Calculated properties

| crystal | case | theory | remark | ΔV (top vacuum − bottom vacuum) [mV] |
|---|---|---|---|---|
| bilayer of HfSSe (S-Hf-Se from the bottom) midway between AbC AbC and AbC BcA stacking | anion positions in capital letters, lowest atomic plane first | HSE06-D3(BJ) on r²SCAN+rVV10 geometries | not checked against measurements | -85.1 |
| antiparallel bilayer of GaSe-type AlSe on ZrS2 midway between AbC AccA and AbC BaaB stacking | stacking listed bottom to top, anions in uppercase, layers strained to a common in-plane lattice constant | HSE06-D3(BJ) on r²SCAN+rVV10 geometries | not checked against measurements | 32.5 |